According to GGA-PBEsol, YAgTe₂ (#164) has a bulk modulus of 58 GPa.